With HSE06, we obtain for Ac2 I2 Sn1 (R-3m) a calculated bandgap energy of 0.7 eV.
Calculations on NbNSe (P213) with r2SCANh yield a calculated bandgap energy of 1.7 eV.
Calculations on C1 K4 O3 Te2 (P-3m1) with HSE06 yield a calculated bandgap energy of 2.0 eV.
Calculations on Cs2RbBr3 (P4/mmm) (start: r²SCAN) with GW (G0W0@r2SCAN) yield a calculated bandgap energy of 7.2 eV.